Calculated properties

According to PBE0-D3(BJ), the gas-phase reaction TaI5 → TaI4 + I has a d(Ta-I) to the leaving ligand in the reactant of 2.693 Å, a cumulative Wiberg-Mayer bond order of the leaving ligand to the remaining fragment of 1.03, a relaxed force constant (1/compliance constant) of the scissile bond of 134 N/m, a QTAIM charge of the leaving ligand in the reactant of -0.42 e and a bond snapping energy (electronic, unrelaxed fragments) of 290 kJ/mol.

According to LAK + Boltzmann transport with a constant mean free path, LaGa2 in P6/mmm, No. 191 (at the r2SCAN equilibrium geometry) (remark: the same calculation in r2SCAN missed its lab check; the lattice has imaginary phonons at 295 K in one or more functionals) has an apparent carrier concentration from the magnitude of the mean Hall coefficient at 295 K of 26.5 ×10²² cm⁻³ and a carrier Hall mobility normalised to a mean free path of 1 nm at 295 K of 0.130 cm²/Vs.